DFT results

compound  system  theory  remark  result
Si40O40N18C10H14 model of amorphous SiOCN with 11 at.% hydrogen  reaction Si-N + H2S → Si-SH + H-N of one molecule with one Si-N bond, single representative site, d(Si–N) = 1.74 Å, attacked Si coordination: 2 O + 2 N, leaving N coordination: 3 Si, ∠Si–N–Si = 107° and 124° to the breaking bond  r2SCAN on r2SCAN+rVV10 geometries  the same calculation in r2SCAN+rVV10 missed its lab check on reaction energies; the glass is a bond-switching model  energy change on reaction, starting from the free gas and the gas-free glass (negative when favoured) 2.15 eV
β-Si3N4(0001) with a mixed termination of 6.0 NH2 nm⁻² and 6.0 NH nm⁻²  etch step (*N)2(*NH)SiCl + HF(g) + H2O(g) → (*N)2SiClF···*NH2 + H2O(g) (HF adding across the Si-N back bond (to *NH), with H2O as the proton's relay), 1.50 nm² slab model  HSE06-D3(BJ)//r2SCAN+rVV10  not checked against measurements; other bonds change too  net energy change from isolated reactants to isolated products -0.95 eV
GeSe2 glass  reaction Se-Se + HBr → Se-Br + H-Se of one molecule with one Se-Se bond, at one 2.36 Å bond picked as typical, with the attacked Se bonded to 1 Ge and 1 Se, and the leaving Se to 1 Se and 1 Ge at an angle of 101° to the bond  r2SCAN on r2SCAN+rVV10 geometries  the same calculation in r2SCAN+rVV10 missed its lab check on reaction energies; a learned potential made the glass  energy change on reaction, starting from the free gas and the gas-free glass (negative when favoured) 0.64 eV
formation of cyclo[C(O)CCH2CH2CHCCH2CH2]* and H* from cyclo[C(O)CH2CH2CCHCH2CH2CH]* on the Pt(111) facet  -  r2SCAN+rVV10//rev-vdW-DF2  not checked against measurements  energy of reaction with all species adsorbed separately -0.24 eV
SiHCH2CHCH2* → CH2CHCH2* + SiH* on Co/Si-terminated CoSi2(110)  -  RPBE//rev-vdW-DF2  not checked against measurements; the surface itself rearranges  energy of reaction with all species adsorbed separately -0.09 eV
elementary step N2O* → NO* + N* on EtCp-covered Mo(110) (2.3 EtCp nm⁻²)  lateral cell area: 1.75 nm²  optB88-vdW//rev-vdW-DF2  not checked against measurements; an adsorbed state may be short-lived; it may split as it lands  energy of reaction with all species adsorbed separately -1.66 eV
the reaction C2* → 2 C* on Al/Cu-terminated θ-CuAl2(101)  -  rev-vdW-DF2  not checked against measurements; the surface itself rearranges  energy of reaction with all species adsorbed separately 0.20 eV
α-cristobalite SiO2(101) with 4.9 single silanols per nm²  reaction O-SiH2(NHtBu)* + OH → O-SiH(NHtBu)(OH)* + H (ligand's substitution by a radical; following O-H* + SiH2(NHtBu)2 → O-SiH2(NHtBu)* + tBuNH2; the grafted Si is bonded to one O of the surface), 1.63 nm² cell  ωB97M-V//r2SCAN+rVV10  not checked against measurements; other bonds change too  E(separated products) − E(separated reactants) -0.16 eV
cyclo[CH(SiCl2)CHCHCHCH]* → cyclo[CH(SiCl)CHCHCHCH]* + Cl* over Si-terminated HfSi(210) in the b < c < a axis setting  -  rev-vdW-DF2  not checked against measurements  energy of reaction with all species adsorbed separately -0.41 eV
Al(C2H5)3* → Al(C2H5)2* + C2H5* on Al/Ru-terminated RuAl(110)  -  r2SCAN+rVV10//rev-vdW-DF2  this method puts whole depositions too far uphill; the slab's lower magnetic state isn't used  energy of reaction with all species adsorbed separately -0.38 eV
amorphous HfAl2O5  reaction Al-O + HCl → Al-Cl + H-O of one molecule with one Al-O bond, lowest found in a search over such bonds  rev-vdW-DF2 on r2SCAN+rVV10 geometries  the same calculation in r2SCAN+rVV10 missed its lab check on reaction energies; a learned potential made the glass; the search is unsure in glasses with a metal; includes a lasting rearrangement of the glass  energy change on reaction, starting from the free gas and the gas-free glass (negative when favoured) 0.02 eV
loss of one Br atom from adsorbed SiBr4 to the surface, forming SiBr3* and Br*, on Si-terminated Mo5Si3(110)  -  rev-vdW-DF2  not checked against measurements  energy of reaction with all species adsorbed separately -1.97 eV